First-principles data

PBEsol predicts that Te substituting for I in H6AlO4I (C2/c) (1 in 4) has a net spin moment of the cell of 1 μB and a largest spin moment on one atom of 0.403 μB. HSEsol predicts that the point defect In_Sn (site 1 of 2) in TiSn2PtSe8 (P3m1) (site fraction 1/6) (remark: doubtful) has a net spin moment of the cell of 0.500 μB and a largest spin moment on one atom of 0.083 μB. r2SCAN+D3(BJ) predicts that vanadium at the tellurium position in smirnite (Bi2TeO5) (site fraction 1/4) has a net spin moment of the cell of 1 μB and a largest spin moment on one atom of 0.705 μB. r²SCAN gives the point defect Cd_Ag in Ag3VS3Se (R3m) (site fraction 1/12) a net spin moment of the cell of 1 μB and a largest spin moment on one atom of 0.705 μB. TPSSh predicts that the point defect Li_Hg (next to 4 Te) in Hg2ZnSTe2 (P3m1) (site fraction 1/8) (remark: doubtful: the k-mesh, or the interpolation on it, may be too coarse) has a net spin moment of the cell of 0.000 μB and a largest spin moment on one atom of 0.000 μB. r²SCAN gives the neutral point defect O_i in V2OF4 (P-1) (28-site supercell) a net spin moment of the cell of 14 μB and a largest spin moment on one atom of 1.688 μB. BEEF-vdW gives the point defect I_S (site 1 of 3) in wurtz-stannite Cu2ZnSiS4 (with 12.5% iodine) a net spin moment of the cell of 0.969 μB and a largest spin moment on one atom of 0.225 μB. r2SCAN+D3(BJ) gives vanadium at the zinc position in ilmenite-type ZnSnO3 (R-3) (with 12.5% vanadium) a net spin moment of the cell of 2.926 μB and a largest spin moment on one atom of 2.241 μB.